Simulation summary

With GFN1-xTB (tight binding), we obtain for Si_i^× in Ge4SiC [#119] (supercell of 30 atoms) a density of states within about 0.4 eV of the Fermi level of 0.063 states/eV per atom.

Calculations on the (11-20) surface of CdZn3Se3Te [P3m1] (6.2 Å film) with HISS (remark: doubtful: it includes the strain energy of another functional's geometry) yield a surface energy of 0.26 J/m².